Task: estimate the RPBE ΔSCF on r2SCAN+rVV10 geometries result for a C atom (in C8H10O2Ru; bonded to 2 H, C and Ru; one of 2 alike) of the adsorbed product of the step Ru(dmbd)(CO)3 → Ru(dmbd)(CO)2* + CO* (dmbd = 2,3-dimethylbutadiene) on pristine TiN(100) (adsorbed at a surface density of 0.86 × 10¹⁴ per cm²) (remark: its lab check passed, but had no case like this; the product may have lower forms; the hole is probably overscreened in this small cell; a charge-transfer final state, so the main line may lie higher).
Answer: carbon 1s electron binding energy below the Fermi level after calibration against a single experimental peak 283.94 eV

Task: estimate the HSE06//r2SCAN+rVV10 result for H/Si(100), coverage 1.7 H nm⁻², adsorbed on the clean p(2×2) buckled-dimer reconstruction (1.18 nm² supercell) (remark: r2SCAN+rVV10 missed its lab check on level shifts).
Answer: valence band maximum of the slab relative to vacuum -5.44 eV and absolute conduction band edge energy of the slab (vacuum scale) -4.51 eV

Q: What does r2SCAN+rVV10 give for wurtzite AlN with Y on 33.3% of the cation sites ((0001) film at +1% biaxial strain, one quasi-random Al32Y16N48 cell)?
A: The mean Z*$_⊥$(Al), perpendicular to c is 2.63 e, the average Born effective charge of Al, ∥ c is 2.73 e, the mean Z*$_⊥$(Y), perpendicular to c is 3.17 e, the average Born effective charge of Y, ∥ c is 3.38 e, the mean Z*$_⊥$(N), perpendicular to c is -2.81 e and the average Born effective charge of N, ∥ c is -2.94 e.

Task: estimate the GGA-PBEsol result for MoSi$_2$ [I4/mmm] (C11b phase, under uniaxial compressive stress along [001]).
Answer: compressive true stress σ$_{true}$ at 0.8% compressive strain 4.03 GPa, compressive true stress σ$_{true}$ at 2% compressive strain 10.6 GPa, compressive true stress σ$_{true}$ at 4% compressive strain 23.1 GPa, compressive true stress σ$_{true}$ at 6% compressive strain 37.5 GPa, compressive true stress σ$_{true}$ at 8% compressive strain 54.3 GPa and compressive true stress σ$_{true}$ at 10% compressive strain 72.1 GPa

Task: estimate the GGA-PBEsol result for Mo self-diffusion along the coincidence interface of Mo(110) with Ta-terminated WC-type TaN(0001) (15:14 surface unit cells, twist angle 0.4°, in-plane strain in TaN of 1.4% and -0.7%) (remark: the same calculation in r2SCAN missed its lab check; an idealized interface; metastable, as the host can rebuild around the defect).
Answer: minimum activation energy over directions, referenced to bulk diffusion -0.37 eV

Q: What does r2SCAN+rVV10 give for NbCl$_5$ adsorbate on a fluorinated m-HfO$_2$(-111) slab, 18.3 F atoms/nm² (not dissociated, surface concentration 0.76E14 cm-2) (remark: partly dissociated, with a bond stretched by over 18%; the surface is metastable, as it has a lower form; a bond of the surface opens)?
A: The shortest bond from adsorbate Cl to surface Hf is 2.43 Å, the shortest bond from adsorbate Nb to surface F is 2.08 Å and the largest Δr(Nb–Cl) upon adsorption is 0.571 Å.

Task: estimate the B2GP-PLYP-D3(BJ)//ωB97X-D3(BJ) result for the reaction CoCl$_2$(AsH$_3$)(g) → CoCl$_2$(g) + AsH$_3$(g) (remark: not checked against measurements).
Answer: bond dissociation energy (BDE) at 0 K 0.57 eV

Task: estimate the GGA-PBEsol result for interstitial O at the Σ3 (111)[1-10] symmetric tilt grain boundary in RuAl with the CsCl structure (one solute per 0.62 nm² of boundary area) (remark: not checked against measurements; the fracture surfaces are metastable).
Answer: solute-induced change in the work of separation per solute atom in the Rice-Wang model, solute staying where cleavage leaves it (negative = embrittling) -1.43 eV

Q: What does optB88-vdW//rev-vdW-DF2 give for Rh(CH3C(O)CHC(CH2)O)(acac) adsorbed on Rh(111) precovered with 2.5 I per nm² (1.57 nm² cell, acac: acetylacetonate) (remark: the same calculation in rev-vdW-DF2 missed its lab check on clean surfaces)?
A: The formation energy (reference phases: Rh(s), CH$_4$(g), H$_2$O(g), H$_2$(g)) is 8.75 eV and the adsorption energy relative to that on the clean surface (positive = destabilized) is 0.17 eV.

Task: estimate the r²SCAN result for Co migration by the vacancy mechanism in Ag [Fm-3m] (path: the lowest for long-range travel, on Ag's site, paired with a vacancy of Ag).
Answer: migration barrier 0.68 eV

Task: estimate the r2SCAN+rVV10 result for a single Au adatom on free-standing monolayer h-BN with one B monovacancy under 2% biaxial tensile strain (adatom at its binding site).
Answer: net Bader charge of Au 0.73 e, Hirshfeld moment on Au 0.78 μ_B, total spin moment M$_{tot}$ 2 μ_B and d$_{min}$(Au–N) 2.03 Å

Task: estimate the HSE result for wz-AlN with Sc on 41.7% of all cation sites, added plane by plane to adjacent (0001) layers (fully relaxed Al$_{28}$Sc$_{20}$N$_{48}$ supercell, single-domain).
Answer: stress-form piezoelectric constant (e33) 1.73 C m⁻², stress-form piezoelectric constant (e31) -0.54 C m⁻², stress-form piezoelectric constant (e15) -0.32 C m⁻² and thin-film piezoelectric stress constant e31,f (clamped) -1.47 C m⁻²

Q: What does PBEsol ΔSCF on r2SCAN+rVV10 geometries give for a surface Ru atom (bonded to 9 Ru, and to C of the adsorbate; 1.1 Å below the adsorbate-free surface's top heavy atom) beside reacted CF2 (split into CF (on Ru) and F (on Ru)) on O-precovered Ru(0001) (0.25 ML, hcp sites, 2×2) (adsorbed at a surface density of 0.99 × 10¹⁴ per cm²) (remark: its lab check passed, but had no case like this; other products may be lower)?
A: The ruthenium 3d5/2 electron binding energy below the Fermi level after calibration against a single experimental peak is 279.64 eV and the Ru 3d5/2 core-level shift with respect to the substrate line is -0.36 eV.

Task: estimate the r²SCAN result for an O atom (bonded to 3 In and 1 Ga at 1.90 to 2.39 Å) in amorphous In-Ga oxide (In:Ga = 1:1) (defect-free, quenched sample 4) (remark: such values missed their lab check; a learned potential made the glass).
Answer: C_Q(¹⁷O) 3.66 MHz and electric field gradient asymmetry parameter 0.37

Task: estimate the PBEsol ΔSCF on r2SCAN+rVV10 geometries result for a Cl atom (in Cl2Ge; bonded to Ge) of reacted GeCl4 (split into Cl3Ge (on Ni and Si) and Cl (on Si)) on bare NiSi(010), in the setting Pnma, whose b is the shortest axis (coverage 0.89 per nm²) (remark: not checked against measurements; the thin slab distorts; the surface is metastable, as it has a lower form; other products may be lower; a charge-transfer final state, so the main line may lie higher).
Answer: Cl 2p3/2 BE shift (after adding the work function of the surface without adsorbates, reference: Cl attached to Ge in GeCl$_4$ vapor) -3.04 eV

Q: What does r2SCAN+rVV10 give for the reaction Ru(tmm)(CO)3 → Ru(tmm)(CO)2* + CO (Ru(tmm)(CO)3 = tricarbonyl(trimethylenemethane)ruthenium) on α-cristobalite SiO$_2$(101) surface with 4.9 Cl atoms per nm² (surface cell area 1.63 nm²) (remark: not checked against measurements)?
A: The reaction energy from the separated reactants to the adsorbed products is 1.16 eV, the reaction energy from the separated reactants to the separated products is 1.33 eV and the energy cost of desorbing the volatile by-product is 0.18 eV.

Task: estimate the scalar-relativistic PBE0 result for an isolated pair of neutral Au and Tl atoms (lowest electronic state found, relative to the separate atoms) (remark: not checked against measurements; lacks spin-orbit coupling, which matters here).
Answer: interaction energy at a separation of 2 Å 2.219 eV, interaction energy at a separation of 2.2 Å -1.135 eV and interaction energy at a separation of 2.4 Å -2.414 eV

Task: estimate the a collision-limit estimate on r2SCAN-D4//PBE0-D3(BJ) with Lindemann falloff result for the gas-phase reaction Al(Me-amd)Cl2 → AlCl2 + Me-amd (Me-amd: N,N'-dimethylacetamidinate) (remark: not checked against measurements).
Answer: decadic logarithm of the maximum rate coefficient in s⁻¹ at 300 °C in 100 Pa of N$_2$ -24.8

Task: estimate the RPBE on rev-vdW-DF2 geometries result for Sn adatom on free-standing O-doped 1H-TaS$_2$ monolayer (one upper-face S replaced by O) (remark: the same calculation in r2SCAN+rVV10 missed its lab check).
Answer: depth of the deepest binding site below the free-atom energy (positive if bound) 3.10 eV, transition-state energy for penetration relative to the free atom 2.30 eV, energy change from an adatom on the pristine sheet to the most stable site 0.02 eV and transition-state energy for passing through the sheet, relative to an adatom on the pristine sheet 5.42 eV

Q: What does B2GP-PLYP-D3(BJ)//ωB97X-D3(BJ) give for the gas-phase dissociation Ru(PhEt)(dmbd) → Ru(PhEt) + dmbd (PhEt: ethylbenzene, dmbd: 2,3-dimethylbutadiene) (remark: not checked against measurements)?
A: The bond dissociation energy (BDE) at 0 K is 4.15 eV.

Task: estimate the r2SCAN+rVV10 result for ZrO$_2$ in the antipolar Pbca phase with Nb substituting on 12.5% of cation sites and cation vacancies on 3.12% of cation sites compensating the charge (zero stress, one Zr$_{27}$Nb$_4$O$_{64}$ special quasirandom structure (SQS)) (remark: not checked against measurements).
Answer: calculated energy gap (counting any defect levels) 3.37 eV

Q: What does r2SCAN ΔSCF on r2SCAN+rVV10 geometries give for a Cl atom (bonded to 3 W of the surface; one of 3 alike) of reacted Si2Cl6 (split into ClSi (on W), Cl2Si (on W) and 3 × Cl (on W)) on uncovered (110) face of tungsten (adsorbed at a surface density of 0.88 × 10¹⁴ per cm²) (remark: not checked against measurements; other products may be lower)?
A: The Cl 2p3/2 BE shift (after adding the work function of the surface without adsorbates, reference: Cl attached to Si in Si$_2$Cl$_6$ vapor) is -1.94 eV, the initial-state term of ΔE$_B$(Cl 2p3/2) relative to Cl attached to Si in Si$_2$Cl$_6$ gas, after adding the work function Φ of the adsorbate-free surface is 1.13 eV and the final-state relaxation contribution to the Cl 2p3/2 chemical shift from chlorine bonded to silicon in the free Si$_2$Cl$_6$ molecule, vacuum-referenced by adding the adsorbate-free surface's work function is -3.07 eV.

Task: estimate the B2GP-PLYP-D3(BJ)//ωB97X-D3(BJ) result for gaseous ReO(NMe2) (name: (dimethylamido)oxorhenium) (remark: not checked against measurements).
Answer: ionization energy without geometry relaxation 7.37 eV, adiabatic ionisation potential (AIP) 7.28 eV, vertical electron affinity (VEA) 0.99 eV and adiabatic electron affinity (EA_a) 1.24 eV

Task: estimate the PBEsol ΔSCF on r2SCAN+rVV10 geometries result for a C atom (in C6H14N; bonded to H, N and 2 C; one of 2 alike) of the adsorbed product of the step SiH3(NiPr2) → SiH3* + NiPr2* on uncovered (110) face of molybdenum (adsorbed at a surface density of 0.89 × 10¹⁴ per cm²) (remark: its lab check passed, but had no case like this; the product may have lower forms).
Answer: carbon 1s electron binding energy below the Fermi level after calibration against a single experimental peak 285.63 eV

Q: What does PBEsol + Boltzmann transport with a constant mean free path give for BaPdSi [P213] (r2SCAN structure) (remark: the same calculation in r2SCAN missed its lab check)?
A: The apparent charge-carrier density from the modulus of the mean Hall constant at 295 K is 0.406 ×10²² cm⁻³ and the μ$_H$(295 K) per nm of mean free path is 3.25 cm²/(V s).

Task: estimate the harmonic transition-state theory on rev-vdW-DF2 result for the reaction cyclo[C(O)CH2CHCHCHCHCH2CH]* → cyclo[C(O)CH2CHCHCHCHCHCH]* + H* on Cu(111) (remark: this method missed its lab check on barriers).
Answer: log10 of the forward rate constant in s⁻¹ at 200 °C 4.9, log10 of the forward rate constant in s⁻¹ at 300 °C 6.4, log10 of the forward rate constant in s⁻¹ at 400 °C 7.4 and log10 of the backward rate constant in site⁻¹ s⁻¹ at 300 °C and unit coverages 5.7

Q: What does HSE give for P21/c-phase HfO$_2$ with 12.5% of cation sites Al, 6.25% of cation sites Ce and 3.12% of O sites vacant to compensate charge (zero stress, one Hf$_{26}$Al$_4$Ce$_2$O$_{62}$ special quasirandom structure (SQS))?
A: The ⟨ε^S⟩, static relative permittivity is 18.0, the ε$_{min}$^S (static, smallest principal value) is 15.9, the intermediate principal value of the clamped static dielectric tensor is 18.1 and the largest eigenvalue of the static dielectric tensor at fixed strain is 20.1.

Q: What does DLPNO-CCSD(T)/CBS//B3LYP-D4 plus ωB97M-V/SMD solvation give for acid hydrolysis of the Si–N bond in the silicon nitride cluster model Si(NH$_2$)$_2$(OH)-NH$_2$ by H$_3$O⁺ in aqueous solution (plus 3 explicit H2O, etchant conc. 1 M, proceeding associatively) (remark: this method missed its lab check; the change with temperature is unreliable; ωB97M-V's Si-N barriers are far below those from measured etch rates)?
A: The common logarithm of the transition-state theory (TST) rate per bond per second in 1 molar etchant at 80 °C is 7.5 and the common logarithm of the transition-state theory (TST) rate per bond per second in 1 molar etchant at 160 °C is 8.7.

Task: estimate the PBEsol on HSE06 geometries result for Mg$_\text{Al}$ in alpha-Al$_2$O$_3$ (q = 0, S = 1/2, approximately C1 symmetry).
Answer: total net spin on aluminum atoms -0.01 electrons, total net spin on magnesium atoms 0.00 electrons and total net spin on oxygen atoms 1.00 electrons

Q: What does ωB97M-V without VV10//ωB97X-D3(BJ) give for gaseous BeMe2 (name: dimethylberyllium)?
A: The dipole moment is 0.00 D.

Q: What does B3LYP-D4/C-PCM give for the second transition state in the aqueous cleavage of the Si-O bond of Si(OSiH3)2(OH)-OSiH3 (a cluster model of SiO2) by F⁻ with NH4⁺ (3 further explicit waters, etchant at 1 mol/L, its parts already together, associative path; at this point: Si-O breaks)?
A: The Si(central)–O(leaving) bond length is 2.425 Å and the imaginary frequency magnitude is 141 cm⁻¹.

Q: What does CCSD(T)//PBE0-D3(BJ) give for the gas-phase reaction GaBr3(NCMe) → GaBr3 + MeCN (NCMe: acetonitrile)?
A: The bond dissociation energy at 298 K (as an enthalpy) is 78.4 kJ/mol.